- Hf2Zr4C3N3 (space group C2/m): SevenNet-0 (machine-learned potential) (remark: without LO-TO splitting) ω_max(Γ) 582 1/cm
- Tl2PbSnTe4 (space group C2/m): PET-OMAD-S (machine-learned potential) (remark: without LO-TO splitting) ω_max(Γ) 115 1/cm